Computed values

When K₃Rb₂AuO₂Te (P4̄m2, #115) is calculated with DFT (PBEsol), the static dielectric constant ε_0 is 8.2.